| Formula | Symmetry | Case | Functional | Remark | E_form [eV] |
|---|---|---|---|---|---|
| Hf2Ti4In2C | I4/mmm, No. 139 | neutral interstitial hafnium (Hf(i)), 36-atom simulation cell, with respect to the elemental phases | DFT (PBEsol) | - | 4.2 |
| TaPtSSe3 | P3m1, No. 156 | neutral vacant selenium site (Va(Se)) (site 3 of 3), 24-atom simulation cell, with respect to the elemental phases | rVV10 | - | 1.6 |
| MgPb2Se3 | P-3m1 | neutral Se vacancy (site 3 of 4), 48-atom cell, from the pure elements | DFT-LDA | doubtful: it includes the strain energy of another functional's geometry | 2.3 |
| Mg3In2SnO8 | Cm, No. 8 | neutral vacant oxygen site (Va(O)) (site 5 of 8), 28-atom simulation cell, with respect to the elemental phases | DFT (PBEsol) | - | 4.3 |
| Sr2Zn5Sn3 | P4mm, No. 99 | neutral tin antisite on the zinc site (Sn(Zn)) (next to 2 Sn and 2 Zn), 30-atom simulation cell, with respect to the elemental phases | r2SCAN meta-GGA | - | 0.2 |
| In5Bi2Te | Fmm2 | neutral Bi-on-Te antisite, 32-atom cell, from the pure elements | r2SCAN meta-GGA | - | 0.6 |
| Ba2AuCu3As4 | P-4m2, No. 115 | neutral vacant arsenic site (Va(As)) (site 2 of 3), 40-atom simulation cell, with respect to the elemental phases | optB88-vdW | - | 0.8 |
| Mg3Ir2RhSn3 | P-62m, No. 189 | neutral interstitial rhodium (Rh(i)), 27-atom simulation cell, with respect to the elemental phases | MS-PBEl | doubtful: it includes the strain energy of another functional's geometry | 1.7 |
| AgGaAl5 | P4/mmm | neutral Ag vacancy, 28-atom cell, from the pure elements | DFT (PBEsol) | - | 1.0 |
| InGa5N4As2 | Cm, No. 8 | neutral vacant nitrogen site (Va(N)) (site 2 of 4), 36-atom simulation cell, with respect to the elemental phases | PET-OMAD-S (machine-learned potential) | - | 1.7 |
| In5Al3As4Sb4 | R3m, No. 160 | neutral vacant indium site (Va(In)) (site 1 of 5), 64-atom simulation cell, with respect to the elemental phases | SCAN+rVV10 | doubtful: it includes the strain energy of another functional's geometry | 3.5 |
| Sn2Si6C7Ge | R3m, No. 160 | neutral vacant tin site (Va(Sn)) (site 1 of 2), 48-atom simulation cell, with respect to the elemental phases | DFT (PBEsol) | - | 4.1 |
| Mg14InBi | P4/mmm, No. 123 | neutral interstitial magnesium (Mg(i)), 32-atom simulation cell, with respect to the elemental phases | r2SCAN+D3(BJ) | doubtful: it includes the strain energy of another functional's geometry | 1.8 |
| Hf2Co3Si4 | P21/c, No. 14 | neutral cobalt antisite on the hafnium site (Co(Hf)), 36-atom simulation cell, with respect to the elemental phases | DFT (PBEsol) | - | 2.8 |
| RuIrO4 | Cmmm, No. 65 | neutral carbon interstitial (C(i)), 24-atom simulation cell, with respect to the elemental phases | HSE06 hybrid DFT | doubtful: it includes the strain energy of another functional's geometry | 3.6 |
| YPt2Zn | P4/mmm, No. 123 | neutral platinum antisite on the yttrium site (Pt(Y)), 32-atom simulation cell, with respect to the elemental phases | OFR2 | doubtful: it includes the strain energy of another functional's geometry | 2.7 |
| PtAu7 | Fm-3m, No. 225 | neutral gold antisite on the platinum site (Au(Pt)), 32-atom supercell, Au-rich conditions | PET-OMAD-S (machine-learned potential) | - | 0.0 |
| BaCuAsS4 | I-4 | neutral S interstitial, 28-atom cell, from the pure elements | HSE06 hybrid DFT | doubtful: it includes the strain energy of another functional's geometry | -0.3 |
| Mg3AuAg2 | P-3m1 | neutral Mg vacancy (next to 7 Ag and 1 Au), 36-atom cell, from the pure elements | MS-B86bl | doubtful: it includes the strain energy of another functional's geometry | 1.5 |
| Ca3Pt6PdB2 | C2/m, No. 12 | neutral vacant calcium site (Va(Ca)) (20-fold site), 36-atom simulation cell, with respect to the elemental phases | DFT (PBEsol) | - | 3.2 |
| Ba2LuIrO6 | Fm-3m | neutral Ba vacancy, 30-atom cell, from the pure elements | DFT (PBEsol) | - | 6.7 |
| YbNi2Ge2 | I4/mmm, No. 139 | neutral boron interstitial (B(i)), 25-atom simulation cell, with respect to the elemental phases | r2SCAN meta-GGA | - | 1.5 |
| TlHgInCl6 | P312 | neutral H interstitial, 27-atom cell, from the pure elements | DFT (PBEsol) | - | 1.3 |
| Ba2Pd3In | R-3m, No. 166 | neutral palladium antisite on the indium site (Pd(In)), 24-atom simulation cell, with respect to the elemental phases | r2SCAN+SOC | - | -0.4 |